At the r2SCAN meta-GGA level, the Sr-La-Mg compound SrLa3Mg4 [I4/mmm, #139] shows a density of states N(E) averaged over approximately EF ± 0.4 eV of 1.004 states/eV per atom and a total energy with respect to the P4/mmm-ordered phase of -2.545 meV/atom. At the BEEF-vdW level, the La-Pd-Cu-Zn compound La4PdCuZn2 [P-6m2, #187] shows a density of states N(E) averaged over approximately EF ± 0.2 eV of 1.250 states/eV per atom. According to r2SCAN-L, HfZrLiCuSn4 [Pmm2, #25] has an optical reflectivity at a wavelength of 589 nm of 53.12 %, a refractive index at a wavelength of 589 nm of 3.526, an imaginary refractive index (589 nm) of 3.098, a refractive index at a wavelength of 193 nm of 0.997 and an imaginary refractive index (193 nm) of 2.541. According to r2SCAN meta-GGA, cubic perovskite SrNbO3 [Pm-3m] (at 15 GPa) has a density of states N(E) averaged over approximately EF ± 0.2 eV of 0.217 states/eV per atom.